compound & space group & functional & mixing enthalpy with respect to P63 Y$_3$CdAlS$_7$ and P63 Y$_3$CdGaS$_7$ [meV atom⁻¹] \\
\hline
Y6Cd2AlGaS14 & P3 & LDA & -0.003 \\